{"compound": "TaNb2N3", "space_group": "P-6m2", "system": "(11-20) surface plane, 8.8 Å film", "method": "PBEsol", "average nearest-neighbour interatomic distance [Å]": 2.138, "distance between the top and bottom atomic planes of the slab [Å]": 7.158, "shortest interatomic contact [Å]": 2.030}